- Ta3Nb2CN4 (P3m1), neutral N vacancy (site 4 of 4), 40-atom cell: rSCAN near-Fermi-level density of states (DOS, window half-width ≈ 0.4 eV) 0.253 states/eV per atom
- SnGe5 (P-4m2), Al substituting for Ge (site 3 of 6), 1 in 20: SG4 near-Fermi-level density of states (DOS, window half-width ≈ 0.4 eV) 0.158 states/eV per atom
- Sc$_6$In$_2$O (Fm-3m), neutral missing scandium atom, 36-atom cell: DFT (PBEsol) near-Fermi-level density of states (DOS, window half-width ≈ 0.4 eV) 0.977 states/eV per atom
- Ca$_5$Ag$_2$Al (Fmmm): r2SCAN+SOC near-Fermi-level density of states (DOS, window half-width ≈ 0.4 eV) 0.628 states/eV per atom
- ZrBi (P2$_1$3), neutral bismuth on the zirconium site, 32-atom cell: HSE06 hybrid DFT near-Fermi-level density of states (DOS, window half-width ≈ 0.4 eV) 0.399 states/eV per atom
- alpha-Bi, substitutional tantalum atom, 1 in 32: HSE06 hybrid DFT (remark: doubtful) near-Fermi-level density of states (DOS, window half-width ≈ 0.4 eV) 0.333 states/eV per atom
- HfVMn$_4$ (F-43m), tantalum dopant on a hafnium site, 1 in 4: TM near-Fermi-level density of states (DOS, window half-width ≈ 0.4 eV) 1.345 states/eV per atom, spin polarization near the Fermi level 11.56 %
- Nb$_3$Si$_2$ (P4/mbm), zirconium dopant on a niobium site (6-fold site), 1 in 18: HSEsol near-Fermi-level density of states (DOS, window half-width ≈ 0.4 eV) 0.427 states/eV per atom
- Ti$_7$WCu$_8$ (Amm2), neutral missing titanium atom (site 5 of 5), 32-atom cell: DFT-LDA near-Fermi-level density of states (DOS, window half-width ≈ 0.4 eV) 0.660 states/eV per atom
- TaRhNi$_4$ (F-43m): r2SCAN meta-GGA near-Fermi-level density of states (DOS, window half-width ≈ 0.4 eV) 1.043 states/eV per atom, VRH shear modulus G 123.7 GPa, Hill Young's modulus E$_H$ 320.3 GPa, C$_{11}$ 420.4 GPa, C$_{12}$ 179.2 GPa, C$_{44}$ 125.9 GPa
- CuAl$_5$ (P4/mmm), gallium dopant on an aluminum site (site 1 of 3), 1 in 20: r2SCAN meta-GGA near-Fermi-level density of states (DOS, window half-width ≈ 0.4 eV) 0.323 states/eV per atom
- BaPtZn$_3$ (I4mm): mBEEF near-Fermi-level density of states (DOS, window half-width ≈ 0.4 eV) 0.476 states/eV per atom
- Y2Cu7Al (P-4m2): r2SCAN+rVV10 near-Fermi-level density of states (DOS, window half-width ≈ 0.4 eV) 0.489 states/eV per atom
- Hf$_5$Te$_4$ (I4/m), chlorine dopant on a tellurium site, 1 in 12: r2SCAN meta-GGA near-Fermi-level density of states (DOS, window half-width ≈ 0.4 eV) 0.516 states/eV per atom
- HfSTe (P2$_1$/m), neutral missing hafnium atom, 24-atom cell: rVV10 near-Fermi-level density of states (DOS, window half-width ≈ 0.4 eV) 0.070 states/eV per atom
- TiPt12Sn3 (P4/mmm), neutral Sn-on-Pt antisite (site 2 of 5), 32-atom cell: r2SCAN+SOC near-Fermi-level density of states (DOS, window half-width ≈ 0.4 eV) 0.476 states/eV per atom